First-principles data

PBEsol gives Zr$_{Ti}$ in Ti$_{2}$InN MAX phase (substituted fraction x = 1/16) a substitutional energy of 0.3 eV.
r2SCAN gives As$_{O}$ (5-fold site) in BaAl$_{2}$O$_{4}$ (P6$_{3}$22) (substituted fraction x = 1/24) a substitutional energy of 7.3 eV.
AM05 predicts that Hg$_{Ga}$ in Li$_{8}$Rh$_{4}$AlGa$_{3}$ (P$\bar{4}$3m) (substituted fraction x = 1/6) (remark: doubtful: it includes the strain energy of another functional's geometry) has a substitutional energy of 0.9 eV.
r2SCAN+SOC predicts that W$_{Zr}$ in Zr$_{2}$Si (I4/mcm) (substituted fraction x = 1/16) has a substitutional energy of 1.2 eV.
r2SCAN+SOC predicts that N$_{B}$ in SrPt$_{2}$B (P3$_{2}$12) (substituted fraction x = 1/9) (remark: doubtful: it includes the strain energy of another functional's geometry) has a substitutional energy of 1.6 eV.
PBEsol predicts that Nb substituting for Ta in TaW7 (P4/mmm) (1 in 4) has a substitutional energy of 0.1 eV.
PBEsol predicts that K replacing Rb in RbH3O2 (Cmc21, #36) (1/6 substitution) has a substitutional energy of 0.0 eV.
BLYP predicts that Ag$_{Ca}$ in CaLa$_{2}$Se$_{4}$ (P2/m) (substituted fraction x = 1/4) (remark: doubtful: it includes the strain energy of another functional's geometry) has a substitutional energy of 5.0 eV.
r2SCAN gives Cd$_{Ag}$ in Ni$_{3}$AgCu$_{4}$ (Pmm2) (substituted fraction x = 1/4) a substitutional energy of -0.3 eV.
PET-OMAD-S (machine-learned potential) gives Sn substituting for W in BaW4O12 (Im-3m) (1 in 8) a substitutional energy of 2.7 eV.
LDA predicts that In$_{Te}$ (next to 3 As) in Ge$_{2}$As$_{2}$Te$_{5}$ (P$\bar{3}$m1) (substituted fraction x = 1/20) (remark: doubtful: it includes the strain energy of another functional's geometry) has a substitutional energy of 0.2 eV.
SevenNet-0 (machine-learned potential) predicts that Pt$_{Pd}$ in SrPdSi (P2$_{1}$3) (substituted fraction x = 1/16) has a substitutional energy of -0.7 eV.
SCAN+rVV10 predicts that Pb$_{Al}$ in Y$_{2}$InAlN$_{4}$ (Pm) (substituted fraction x = 1/4) (remark: doubtful: it includes the strain energy of another functional's geometry) has a substitutional energy of 3.6 eV.
SCAN+rVV10 gives Se substituting for Te in Mg3HgTe4 (P-43m) (1 in 16) (remark: doubtful: it includes the strain energy of another functional's geometry) a substitutional energy of -0.7 eV.
HSE06+D3(BJ) predicts that P$_{Se}$ (site 1 of 5) in Ta$_{2}$W$_{3}$S$_{5}$Se$_{5}$ (Cm) (substituted fraction x = 1/15) has a substitutional energy of 1.5 eV.
r2SCAN predicts that Pb substituting for In in Ba2In2O5 (C2/c) (1 in 8) has a substitutional energy of 2.0 eV.